Simulation summary

| compound | system | theory | remark | stable defect charge at EF − EV = 0, with EV that of Al0.25Ga0.75N [e] | charge state with the lowest formation energy for EF at the CBM of Al0.25Ga0.75N [e] |
|---|---|---|---|---|---|
| near-interface H interstitial at Al2O3 on Al0.25Ga0.75N(0001) | 4.6 Å into the amorphous Al2O3 from interface 2, the N face, (000-1), of Al0.25Ga0.75N against Al2O3, bonded to 1 O at charge +1, bonded to 2 Al at charge -1 | r2SCAN | one site in one model; shallow levels aren't counted; its depth differs with its charge | 1 | -1 |